Simulation summary

derived from HSE06, and from the study of doping limits (r2SCAN+rVV10, against HSE06's band edges) run on CdAg2GeTeS3 [Cm] finished: width of the Fermi-level window between the doping limits = 0.64 eV